First-principles data

Ir(EtCp)(chd) adsorbed on Ir(111) precovered with 5.6 NH per nm² (1.61 nm² cell, chd: 1,3-cyclohexadiene) was studied in rev-vdW-DF2 (remark: the layer has a lower arrangement that the search missed; the search may have missed a lower arrangement of the layer), where its net QTAIM charge on the adsorbate equals -0.03 e, its ΔΦ (after minus before adsorption) equals -0.10 eV and its maximum harmonic vibrational wavenumber of the adsorbate equals 3141 1/cm. Within r2SCAN+rVV10, the TaCl5/m-HfO2(-111) adsorption system, fluorinated surface with 18.3 fluorine atoms/nm² (not dissociated, surface concentration 0.76E14 cm-2) (remark: partly dissociated, with a bond stretched by over 18%; the surface is metastable, as it has a lower form; a bond of the surface opens) is found to have a net atoms-in-molecules (Bader) charge on the adsorbate of 0.15 e and an adsorbate-induced shift of the vacuum level of -0.87 eV. SiH2Cl* on Si-terminated HfSi(210) (cell axes b < c < a) was studied in rev-vdW-DF2, where its net QTAIM charge on the adsorbate equals -0.72 e, its ΔΦ_ads at an area of 1.07 nm² per adsorbate equals 0.22 eV and its maximum harmonic vibrational wavenumber of the adsorbate equals 2084 1/cm. Ti(CH3)2(NH3)Cp2 adsorbed on N/Ti-terminated TiN(100) was studied in rev-vdW-DF2, where its net QTAIM charge on the adsorbate equals -0.39 e, its ΔΦ_ads at an area of 1.34 nm² per adsorbate equals -0.39 eV and its maximum harmonic vibrational wavenumber of the adsorbate equals 3468 1/cm. Within rev-vdW-DF2, Rh(C2H5)F2 adsorbed on RhAl(110) exposing both Al and Rh atoms is found to have a net QTAIM charge on the adsorbate of -1.15 e, a ΔΦ_ads at an area of 1.01 nm² per adsorbate of -0.34 eV and a maximum harmonic vibrational wavenumber of the adsorbate of 3018 1/cm. Within rev-vdW-DF2, HCO adsorbed on Si-terminated Mo3Si(110) is found to have a net QTAIM charge on the adsorbate of -1.15 e, a ΔΦ_ads at an area of 1.35 nm² per adsorbate of 0.07 eV and a maximum harmonic vibrational wavenumber of the adsorbate of 2913 1/cm. CH3CCH3 adsorbed on W(110) was studied in rev-vdW-DF2, where its net QTAIM charge on the adsorbate equals -0.80 e, its ΔΦ_ads at an area of 1.14 nm² per adsorbate equals -0.73 eV and its maximum harmonic vibrational wavenumber of the adsorbate equals 2992 1/cm. Within rev-vdW-DF2, O adatom on Ru(0001) precovered with 5.9 CO per nm² (supercell area of 1.02 nm²) is found to have a net QTAIM charge on the adsorbate of -0.84 e, a ΔΦ (after minus before adsorption) of 0.02 eV and a maximum harmonic vibrational wavenumber of the adsorbate of 467 1/cm.